Simulation summary

- Zn2SnO4 (P4122) with 25% of the Sn sites occupied by Ta (3.1×10²¹ cm⁻³), periodic array of neutral dopants, at the undoped r2SCAN lattice, no spin-orbit coupling: HSE06 on r2SCAN geometries (remark: not checked against measurements) shift of the valence band edge on doping (aligned at the host's cores) -0.123 eV, spectral weight kept by the valence band edge 95 %, share of the valence band edge on Ta 0.4 %, shift of the conduction band edge on doping (aligned at the host's cores) -0.085 eV, spectral weight kept by the conduction band edge 94 %, share of the conduction band edge on Ta 1.7 %
- GaAs (F-43m) with Pb replacing 3.12% of the Ga atoms (6.9×10²⁰ cm⁻³), periodic array of neutral dopants, at the undoped r2SCAN lattice, no spin-orbit coupling: TASK on r2SCAN geometries (remark: not checked against measurements) shift of the valence band edge on doping (aligned at the host's cores) 0.009 eV, spectral weight kept by the valence band edge 98 %, share of the valence band edge on Pb 1.3 %, spin splitting of the valence band edge (minority minus majority) 0.023 eV
- anatase-phase TiO2 (space group I41/amd) with 1.56% of the Ti atoms replaced by Zr (4.6×10²⁰ cm⁻³), periodic array of neutral dopants, at the undoped r2SCAN lattice, no spin-orbit coupling: DFT (r2SCAN) (remark: not checked against measurements) shift of the valence band edge on doping (aligned at the host's cores) -0.006 eV, spectral weight kept by the valence band edge 99 %, share of the valence band edge on Zr 0.1 %, shift of the conduction band edge on doping (aligned at the host's cores) 0.010 eV, spectral weight kept by the conduction band edge 99 %, share of the conduction band edge on Zr 0.3 %
- P-4m2 Si3Ge with 1.9×10²⁰ Bi atoms/cm³ occupying 1.56% of the Ge positions, ordered alloy, periodic array of neutral dopants, at the undoped r2SCAN lattice, no spin-orbit coupling: DFT (r2SCAN) (remark: not checked against measurements) shift of the valence band edge on doping (aligned at the host's cores) -0.007 eV, spectral weight kept by the valence band edge 100 %, share of the valence band edge on Bi 0.5 %, shift of the conduction band edge on doping (aligned at the host's cores) -0.067 eV, spectral weight kept by the conduction band edge 94 %, share of the conduction band edge on Bi 3.6 %